Calculated properties

formula & symmetry & theory & mean Bader basin volume (Tl) [Å³] & mean Bader basin volume (Ag) [Å³] & mean Bader basin volume (Ge) [Å³] & mean Bader basin volume (Te) [Å³] \\
\hline
orthorhombic Ag$_2$Tl$_2$GeTe$_4$ & Fmm2, No. 42 & r2SCAN+rVV10 & 29.5 & 21.2 & 19.2 & 36.5 \\